DFT results

Task: estimate the DFT-PBEsol result for a TiN(111)/orthorhombic Hf<sub>0.5</sub>Zr<sub>0.5</sub>O<sub>2</sub>/TiN(111) heterostructure with one O atom replaced by F (mixed Hf/Ti site (2 Hf, 3 Ti), 1.4 Å from the electrode's outermost plane at interface 2, 6.3×10¹³ cm⁻²) (remark: one site in one model; the defect moves or rebonds away from this site; not checked against measurements).
Answer: E^f at E<sub>F</sub> of the metal electrode, vs. F<sub>2</sub> and O<sub>2</sub> molecules 1.15 eV

Task: estimate the PBE0-D3(BJ) on r2SCAN+rVV10 geometries result for the reaction Si-O + HF → Si-F + H-O of one molecule with one Si-O bond in amorphous Hf2Si2O5N2 (at one 1.63 Å bond picked as typical, with the attacked Si bonded to 1 O and 3 N, and the leaving O to 2 Si at an angle of 132° to the bond) (remark: a learned potential made the glass).
Answer: calculated supercell bandgap at the Γ point prior to insertion of the molecule 4.85 eV

Q: What does DFT-HSE06 give for a C<sub>O</sub> center in monoclinic HfO<sub>2</sub> (charge +1, spin 1/2, on the O site with 3 Hf at a mean 2.08 Å, about C1 symmetry, nucleus: Hf with 6 O at 2.07 to 2.25 Å and 1 C at 2.20 Å, 2.2 Å from the atom with the most spin) (remark: the isotropic part lacks core polarization)?
A: The A<sub>iso</sub>(¹⁷⁷Hf) is -16.6 MHz and the ¹⁷⁷Hf anisotropic hyperfine parameter b (A∥ = a + 2b) is 1.64 MHz.

Task: estimate the HISS result for an O vacancy near the interface of amorphous Al2O3 on amorphous In3GaZn2O8 (2.3 Å into the amorphous In3GaZn2O8 from interface 1, at a site bonded to 2 Ga + 1 Zn) (remark: one site in one model; shallow levels aren't counted; includes a wider rearrangement of the stack; a lower structure may be missing).
Answer: q for E<sub>VBM</sub> ≤ E<sub>F</sub> ≤ E<sub>CBM</sub> in a-In<sub>3</sub>GaZn<sub>2</sub>O<sub>8</sub> 2 e

Q: What does rev-vdW-DF2//r2SCAN+rVV10 give for the reaction O-H* + O-ZnEt* → (O)2Zn* + C2H6 (later ligand exchange; following O-H* + ZnEt2 → O-ZnEt* + C2H6; the grafted Zn is bonded to one O and one OH of the surface) on hydroxylated bixbyite In<sub>2</sub>O<sub>3</sub>(111) with 3.4×10¹⁴ cm⁻² bridging OH groups (surface supercell of 1.78 nm²) (remark: not checked against measurements)?
A: The best-site reaction energy, products separated is 1.04 eV.

Q: What does DFT-r2SCAN give for an O vacancy holding one H in amorphous In-Ga-Zn oxide (In:Ga:Zn = 4:2:3) (Fermi level at the conduction band minimum, against ½O2 and ½H2) (remark: a learned potential made the glass; not checked against measurements; some of its traps are shallow in r2SCAN, and may ionise in a larger cell)?
A: The σ(E<sub>f</sub>) over sites, q = -1 is 0.46 eV.

Q: What does PBEsol + Landauer transport give for Al at the Σ5 (210)[001] symmetric tilt grain boundary in fcc Rh (on Rh sites, solute coverage 6.19 atoms/nm²) (remark: the same calculation in r2SCAN missed its lab check on pure metals' clean boundaries; may not be converged)?
A: The additional specific resistance due to the solute is 0.449 fΩ m², the specific resistance is 0.767 fΩ m², the average electron reflection coefficient is 64.2 % and the area-normalized Landauer conductance is 0.8378 ×10¹⁵ S/m².

Q: What does RPBE//rev-vdW-DF2 give for the reaction Ti(N(CH3)2)3(Cp)* → Ti(cyclo[CCHCHCHCH])(N(CH3)2)3* + H* on Si-terminated C49-TiSi2(021) (axes a < c < b) (remark: the reactant is unbound in this method, so this means little)?
A: The intrinsic activation energy of the surface step, from the adsorbed reactant is 1.49 eV.